DFT results

* Pb2PdPt2 (No. 166): DFT (r2SCAN) (remark: without LO-TO splitting) ω_max(Γ) 145 cm-1